- scandium gallium sulfide (Sc₅GaS₄) (I4/m), (001) surface plane: RPBE (remark: on (001), N next to Sc, H to Ga and Sc) dissociative adsorption barrier of gas-phase NH₃ (RPBE) 0.46 eV, dissociation barrier of adsorbed NH₃ (RPBE) 1.06 eV, DFT-RPBE transition state energy for dissociative chemisorption of NH₃ 0.46 eV, RPBE energy of NH₃ fragments coadsorbed on neighboring sites -0.27 eV
- HfCu₆Ga₆ intermetallic (Immm), (101) surface plane: RPBE (remark: on the HfCu2Ga2 side of (101), N next to Hf, H to Cu and Hf) dissociative adsorption barrier of gas-phase NH₃ (RPBE) 0.01 eV, dissociation barrier of adsorbed NH₃ (RPBE) 0.93 eV, DFT-RPBE transition state energy for dissociative chemisorption of NH₃ 0.01 eV, RPBE energy of NH₃ fragments coadsorbed on neighboring sites -0.94 eV